transition-state theory on r²SCAN+rVV10 with PBEsol's prefactor run on a single Nb adatom at an A step (with a square microfacet) of Pt(111) (remark: this method missed its lab check on barriers; the adatom is metastable, as it's lower once it enters or rearranges the surface; the program warned about an electronic state; the slab's magnetism may be an artefact; the prefactor is assumed, and may be tenfold off; only a scale, as the barrier is under 3 kT) finished: step-edge exchange rate per path for adatom descent at 25 °C = 2.8e+12 s⁻¹, step-edge exchange rate per path for adatom descent at 100 °C = 3e+12 s⁻¹, step-edge exchange rate per path for adatom descent at 250 °C = 3.3e+12 s⁻¹, step-edge exchange rate per path for adatom descent at 400 °C = 3.4e+12 s⁻¹
RPBE//rev-vdW-DF2 run on reaction Co(tmeda)Cl2* → Co(CH3N(CH2)CH2CH2N(CH3)CH3)Cl2* + H* on Co/Si-terminated CoSi(100) precovered with 2.6 N(CH3)2 per nm², 1.56 nm² cell, tmeda: tetramethylethylenediamine (remark: the barrier may be far too high, as the path may not begin at the reactant's lowest pose; any barrier to entering the layer is left out) finished: ETS relative to the gas-phase reactant = 2.94 eV
rev-vdW-DF2//r²SCAN+rVV10 run on AlEt3 adsorbed on chlorinated monoclinic HfO2(-111), with 2.3 terminal Cl and 6.9 bridging Cl per nm², associative (non-dissociative) adsorption at 0.76 nm⁻² (remark: not checked against measurements; counts from the monomer, though the vapour can be largely dimers) finished: E_slab+ads − E_slab − E_ads,free = -0.72 eV
r²SCAN with a full core hole run on amorphous In-Ga-Zn oxide (In:Ga:Zn = 3:2:1), O atom (neighbours Ga at 1.87 Å (which has 5 O), Zn at 2.02 Å (4 O), Zn at 2.03 Å (5 O), In at 2.20 Å (6 O)), defect-free, quenched sample 1, 1 eV broadening, energy scale calibrated to ZnO's measured peak (remark: not checked against measurements; a learned potential made the glass) finished: maximum cross-section σ_max of the 1st of 4 O K-edge absorption peaks = 0.92 Mb, O K-edge absorption cross section at the 2nd of 4 peaks = 0.98 Mb, O K-edge XAS peak height (absolute cross section, 3rd of 4 peaks) = 1.00 Mb, O K-edge absorption cross section at the 4th of 4 peaks = 0.41 Mb
LDA run on antiparallel bilayer of GaSe-type AlS on GaS in AbbA BaaB stacking, anion positions in capital letters, lowest plane first, strained to remove the lattice mismatch (remark: not checked against measurements) finished: calculated E_gap = 1.71 eV
ωB97M-V/SMD//B3LYP-D4 run on Si-H scission by NH2O⁻ (aq., Si(GeH3)3-H cluster for SiGe), associative attack at 1 molar etchant, with 3 more water molecules included explicitly (remark: this method missed its lab check) finished: reactant-complex free energy at 25 °C, referenced to the free reactants = 27.3 kJ/mol, free energy ΔG of the reaction intermediate referenced to infinitely separated reactants (adduct, 25 °C) = 3.4 kJ/mol, ΔG(TS2, Si–H cleavage + H transfer) vs. separated reactants at 25 °C = 75.8 kJ/mol, ΔG(separated reactants → product complex) at 25 °C = -43.7 kJ/mol
r²SCAN+rVV10//rev-vdW-DF2 run on reaction SiH2Cl2* → SiHCl2* + H* on Si-terminated MnP-type RhSi(011) (axes b < a < c) precovered with 4.4 PF3 per nm², supercell area of 1.58 nm² (remark: the same calculation in rev-vdW-DF2 missed its lab check on clean surfaces' barriers; it binds differently on the clean surface) finished: transition-state energy relative to that on the clean surface, both referenced to the gas phase = 0.39 eV
HSE06 on r²SCAN geometries run on GaAlAs2 (P-4m2) with Mg on 12.5% of the Ga sites (1.4×10²¹ cm⁻³), ordered alloy, periodic array of neutral dopants, at the undoped r2SCAN lattice, no spin-orbit coupling (remark: not checked against measurements) finished: height of the zone-center valley above the bottom of the conduction band in the pure host = 0.049 eV, doping-induced change in the conduction valley offset EΓ − Ec = 0.020 eV, height of the conduction valley at 0.94 of the Γ-to-M distance above the conduction band minimum in the pristine host = 0.254 eV, change upon doping in the energy offset from the CBM of the conduction valley at fractional position 0.94 on the path from Γ to M = -0.102 eV
BEEF-vdW on rev-vdW-DF2 geometries run on clean hexagonal La2O3(0001), ordered monolayer of the carboxylic acid C19H38O2 (R-COOH → RCOO* + H*, R = octadecyl, H* on a surface anion), 4.99 molecules/nm², 2 per cell (remark: this kind of calculation missed its lab check; such changes were mostly too negative; includes a rearrangement of the surface) finished: surface-dipole contribution to the work function change on coating (vacuum-level step, no band bending) = -0.26 eV
r²SCAN with a full core hole run on amorphous oxide of Ga and Zn in the atomic ratio 1:2, O atom (neighbours Ga at 1.87 Å (which has 4 O), Zn at 1.95 Å (4 O), Zn at 2.01 Å (4 O), Zn at 2.05 Å (4 O)), undefected host, quenched structure no. 1, broadening width 1 eV, energies corrected to reproduce the experimental peak in ZnO (remark: such values missed their lab check; a learned potential made the glass) finished: O K-edge onset energy (σ = 0.25 Mb) = 532.90 eV, centroid energy of the O K-edge absorption spectrum between 528 and 548 eV = 538.57 eV, X-ray absorption peak energy Ep (O K edge, 1st of 2 peaks) = 537.5 eV, E_peak (O K-edge XAS, 2nd of 2 peaks) = 542.1 eV
LAK on r²SCAN geometries run on amorphous phase of In-Ga-Zn-O with 1:1:4 cation stoichiometry, Zn atom (bonded to 4 O; 2.97 Å from the defect) at an O vacancy holding two H (charge 0; as two H on metals; the missing O was bonded to 2 In and 2 Zn; nearest metals In at 2.0 Å, Zn at 2.1 Å, Zn at 2.2 Å, In at 2.9 Å and Ga at 3.1 Å) (remark: such values missed their lab check; a learned potential made the glass) finished: ⁶⁷Zn NQCC (C_Q) = 19.4 MHz
transition-state theory on PBEsol with r²SCAN+rVV10's prefactor run on single Co adatom on Ti-substituted Mo(110) (Ti in 1/4 of the top layer) (remark: not checked against measurements; functionals disagree on its spin; the added element's arrangement is assumed) finished: surface-diffusion hop rate per path, lowest-barrier direction, 25 °C = 5.1 s⁻¹, surface-diffusion hop rate per path, lowest-barrier direction, 100 °C = 1100 s⁻¹, surface-diffusion hop rate per path, lowest-barrier direction, 250 °C = 550000 s⁻¹, surface-diffusion hop rate per path, lowest-barrier direction, 400 °C = 1.7e+07 s⁻¹
spin-polarized r²SCAN+rVV10 on geometries relaxed without spin run on tetragonal P4mm PbZr0.5Ti0.5O3(001) ferroelectric capacitor with Pd(001) electrodes under short-circuit boundary conditions, thickness 17 cation planes, PbO termination, alloy modelled as an ordered structure, fcc Pd electrodes lattice-matched to the film, single-domain (remark: the same calculation in HSE06 missed its lab check; an interface reacted) finished: φBn at the interface where P points from the electrode into the film = 1.79 eV, φBn at the interface where P points from the film into the electrode = 2.02 eV, depth of the valence-band maximum below the electrode Fermi level (P away from the interface) = 1.00 eV, hole barrier height for polarization directed toward the interface = 0.78 eV
B3LYP-D4/C-PCM run on the aqueous cleavage of the Si-Si bond of Si(OH)3-SiH2SiH3 (a cluster model of silicon) by F⁻, 3 further explicit waters, etchant at 1 mol/L, associative path (remark: this method missed its lab check) finished: Gibbs free energy increase at 25 °C between the two points that define the ωB97M-V barrier = 51.6 kJ/mol
r²SCAN+rVV10 run on hydroxylated anatase TiO2(001) slab with 4.7 terminally bound OH per nm² of surface, C atom (bonded to 3 H and Ga; one of 3 alike) of intact adsorbed GaMe3, coverage = 0.78/nm2 (remark: the real surface's full reconstruction is left out) finished: smallest bonded C–H distance = 1.09 Å, longest C-H bond distance = 1.10 Å, length of the C–Ga bond = 1.98 Å, vertical offset Δz from the highest non-H atom of the pre-adsorption surface = 2.6 Å
r²SCAN ΔSCF run on amorphous phase of In-Ga-Zn-O with 1:3:2 cation stoichiometry, O atom (neighbours Ga at 1.88 Å (which has 4 O), Zn at 1.99 Å (4 O), Zn at 2.08 Å (5 O), Zn at 2.20 Å (4 O); 2.79 Å from the defect) at an O vacancy (charge 0; the missing O was bonded to 2 In and 2 Zn; nearest metals Zn at 1.4 Å, In at 1.8 Å, Zn at 2.3 Å, In at 3.1 Å and Zn at 3.2 Å) (remark: not checked against measurements; a learned potential made the glass) finished: XPS chemical shift ΔEb of the O 1s level relative to its mean in the defect-free film = 0.13 eV
PBEsol ΔSCF on r²SCAN+rVV10 geometries run on uncovered (110) face of tantalum, C atom (bonded to 3 H and C; one of 2 alike) of intact adsorbed iPrOH, coverage = 0.81/nm2 (remark: not checked against measurements; at best metastable, as a reacted form is lower) finished: core-level C 1s binding-energy shift (relative to C bonded to 3 H and C in gaseous iPrOH, a mean over 2 such atoms, after adding the adsorbate-free surface's work function) = -0.47 eV
PBEsol ΔSCF on r²SCAN+rVV10 geometries run on uncovered (100) face of copper, surface Cu atom (bonded to 8 Cu, and to O of the adsorbate; 0.1 Å above the adsorbate-free surface's top heavy atom) beside intact adsorbed N2O, coverage = 0.99/nm2 (remark: at best metastable, as a reacted form is lower) finished: BE(Cu 2p3/2) relative to the Fermi edge with single-line experimental calibration = 932.33 eV, XPS chemical shift of Cu 2p3/2 from the substrate component = -0.48 eV
PBEsol run on SrTiO3 (perovskite, 8 f.u. cell, 4 Ba in place of Sr, 4 Hf in place of Ti), single special quasirandom structure, zero stress, SG Cc, pseudocubic a ≤ b ≤ c, monodomain, 0 K, clamped (remark: the same calculation in r2SCAN+rVV10 missed its lab check; omits the quantum motion that keeps real SrTiO3 non-polar) finished: εr along a between E = −1 and +1 MV/cm = 64.8, field-induced polarization along a at 1 MV/cm (stiffer sense) = 5.13 μC/cm², energy-storage density W at E = 1 MV/cm (E ∥ a, stiffer sense) = 2.49 J/cm³, induced polarization P_ind (1 MV/cm, E ∥ a, softer sense) = 6.17 μC/cm², stored energy density at 1 MV/cm along a (softer field polarity) = 3.21 J/cm³
r2SCAN run on amorphous In-Ga oxide (In:Ga = 2:1), O atom (bonded to 3 In and 1 Ga; 2.75 Å from the defect) at an O vacancy (charge 0; the missing O was bonded to 1 In and 2 Ga; nearest metals In at 1.8 Å, Ga at 1.8 Å, Ga at 2.7 Å, Ga at 3.0 Å and In at 3.6 Å) (remark: not checked against measurements; a learned potential made the glass; the structure isn't a minimum in HSE06; it may ionize in a larger cell; with the core hole its sign may differ) finished: O 1s binding energy shift without final-state effects, relative to the O average in the defect-free film = 0.25 eV, initial-state ΔBE(O 1s) vs. the same atom without the defect = -0.07 eV
rev-vdW-DF2//r²SCAN+rVV10 run on GaMe3 adsorbed on α-cristobalite SiO2(101) with 4.9 Cl per nm², coverage 0.61 per nm², reacted: split into GaC2H6Cl (with Cl from the surface, unbound) and CH3 (on Si), 1 Ga-C bond opened (remark: not checked against measurements; other products may be lower) finished: reactive adsorption energy relative to the gas-phase molecule (negative = exothermic) = -1.14 eV
HSE06 on r²SCAN geometries run on interstitially incorporated Ni in amorphous Si2N2O, Fermi energy at midgap (remark: not checked against measurements; a learned potential made the glass) finished: energetically favored charge state = 0.00 e
PBE0-D3(BJ)//ωB97X-D3(BJ) run on the product complex of the gas-phase ligand exchange Ir(acac)(cod) + Al(CH3)2Cl → Ir(cod)Cl + Al(acac)(CH3)2, singlet; acac: acetylacetonate, cod: 1,5-cyclooctadiene (remark: not checked against measurements) finished: enthalpy relative to the separated reactants at 298 K = -166.0 kJ/mol
rev-vdW-DF2 run on surface reaction CF3C(O)2CHC(CF3)O_ads → CF3C(O)2CC(CF3)O_ads + H_ads on single-crystal Ir(100) (remark: this method missed its lab check) finished: ETS − EIS, with the adsorbed reactant as initial state = 0.61 eV